Simulation summary

compound & space group & functional & result \\
\hline
InCo₄Dy₇Ge₁₂ & P4/m & r2SCAN meta-GGA & states at the Fermi level per eV per atom of its element (Dy 5d) 0.44; states at the Fermi level per eV per atom of its element (Co 3d) 0.89; states at the Fermi level per eV per atom of its element (In 5s) 0.015; states at the Fermi level per eV per atom of its element (In 5p) 0.13; states at the Fermi level per eV per atom of its element (Ge 4s) 0.032; states at the Fermi level per eV per atom of its element (Ge 4p) 0.21 \\
Ca2RuO4 & I4/mmm & r2SCAN meta-GGA & states at the Fermi level per eV per atom of its element (Ca 3d) 0.028; states at the Fermi level per eV per atom of its element (Ru 4d) 1.06; states at the Fermi level per eV per atom of its element (O 2p) 0.12 \\
Ga₁₆Pd₃Y₄ & P4/mmm & r2SCAN meta-GGA & states at the Fermi level per eV per atom of its element (Y 4d) 0.26; states at the Fermi level per eV per atom of its element (Pd 4d) 0.13; states at the Fermi level per eV per atom of its element (Ga 4s) 0.066; states at the Fermi level per eV per atom of its element (Ga 4p) 0.14 \\
Ba3ZnAl4 & Pmmn & r2SCAN meta-GGA & states at the Fermi level per eV per atom of its element (Ba 5d) 0.59; states at the Fermi level per eV per atom of its element (Zn 3d) 0.008; states at the Fermi level per eV per atom of its element (Al 3p) 0.31 \\